hybrid DFT (HSE06) gives a near-interface C dangling bond with three Si neighbours in SiO2 on the polar 4H-SiC surfaces (depth 1.0 Å in the 4H-SiC, SiO2 on C-face (000-1), interface 2) (remark: one site in one model; this method missed its lab check) a C-13 Fermi contact hyperfine constant A_iso of the most spin-polarized atom, charge state 0 of 101.3 MHz.